First-principles data

PBEsol gives indium-doped ZrO2 in the polar Pca2_1 phase, In on 12.5% of cation sites with compensating V_O on 3.12% of O sites (0 GPa, Zr28In4O62 quasirandom supercell, single configuration) (remark: not checked against measurements) a B_VRH of 190 GPa and a Hill average of the shear modulus, μH of 85 GPa.
HSE06 gives gallium-doped Hf0.5Zr0.5O2 in the polar Pca2_1 phase, Ga on 12.5% of cation sites with compensating V_O on 3.12% of O sites (0 GPa, Hf14Zr14Ga4O62 quasirandom supercell, single configuration) (remark: not checked against measurements; the polar phase is strongly distorted) a B_VRH of 181 GPa and a Hill average of the shear modulus, μH of 82 GPa.
HSE06 gives Y,Gd-codoped polar orthorhombic (Pca2_1) Hf0.5Zr0.5O2 with Y on 3.12% and Gd on 3.12% of the cation sites and compensating vacancies on 1.56% of the O sites (0 GPa, Hf15Zr15YGdO63 quasirandom supercell, single configuration) (remark: not checked against measurements) a B_VRH of 206 GPa and a Hill average of the shear modulus, μH of 104 GPa.
PBEsol predicts that polar orthorhombic (Pca21) ZrO2 with Ca on 3.12% of the cation sites and Ta on 6.25% of the cation sites (stress-free, one quasi-random Zr29Ta2CaO64 cell) (remark: not checked against measurements) has a B_VRH of 203 GPa and a Hill average of the shear modulus, μH of 102 GPa.
PBEsol gives lanthanum-doped HfO2 in the polar Pca2_1 phase, La on 18.8% of cation sites with compensating V_O on 4.69% of O sites (0 GPa, Hf26La6O61 quasirandom supercell, single configuration) (remark: not checked against measurements; the polar phase is strongly distorted) a B_VRH of 184 GPa and a Hill average of the shear modulus, μH of 81 GPa.
HSE06 gives the polar Pca2₁ phase of HfO2 with 3.12 cat.% Te (0 GPa, Hf31TeO64 quasirandom supercell, single configuration) (remark: not checked against measurements) a B_VRH of 215 GPa and a Hill average of the shear modulus, μH of 116 GPa.
r²SCAN gives polar orthorhombic (Pca21) Hf0.5Zr0.5O2 with Si on 6.25% of the cation sites and uncompensated vacancies on 3.12% of the O sites (stress-free, one quasi-random Hf15Zr15Si2O62 cell) (remark: not checked against measurements; the polar phase is strongly distorted; uncertain, as one strain is very soft) a B_VRH of 173 GPa and a Hill average of the shear modulus, μH of 70 GPa.
r2SCAN+rVV10 predicts that aluminum–germanium co-doped tetragonal Hf0.5Zr0.5O2 (P42/nmc), on 6.25% and 3.12% of cation sites respectively, with 1.56% of O sites vacant as compensation (0 GPa, Zr15Hf14Al2GeO63 quasirandom supercell, single configuration) (remark: not checked against measurements; the tetragonal cell is distorted, and is tetragonal only on average) has a B_VRH of 207 GPa and a Hill average of the shear modulus, μH of 77 GPa.
r2SCAN+rVV10 gives monoclinic (P21/c) HfO2 with La on 12.5% of the cation sites and compensating vacancies on 3.12% of the O sites (stress-free, one quasi-random Hf28La4O62 cell) (remark: not checked against measurements) a B_VRH of 179 GPa and a Hill average of the shear modulus, μH of 85 GPa.
PBEsol predicts that cation-codoped polar orthorhombic HfO2 containing Gd (6.25% of cation sites) and Ta (6.25% of cation sites) (0 GPa, Hf28Gd2Ta2O64 quasirandom supercell, single configuration) (remark: not checked against measurements) has a B_VRH of 214 GPa and a Hill average of the shear modulus, μH of 109 GPa.
LDA gives Al-doped polar orthorhombic (Pca2_1) ZrO2 with Al on 6.25% of cation sites, compensating vacancies on 1.56% and uncompensated vacancies on 1.56% of the O sites (0 GPa, Zr30Al2O62 quasirandom supercell, single configuration) (remark: not checked against measurements; uncertain, as one strain is very soft) a B_VRH of 215 GPa and a Hill average of the shear modulus, μH of 94 GPa.
r2SCAN+rVV10 predicts that monoclinic ZrO2 (P21/c) alloyed with Ba and Mo at 6.25% and 6.25% of the metal sites, respectively (0 GPa, Zr28Ba2Mo2O64 quasirandom supercell, single configuration) (remark: not checked against measurements; the monoclinic phase is strongly distorted) has a B_VRH of 158 GPa and a Hill average of the shear modulus, μH of 63 GPa.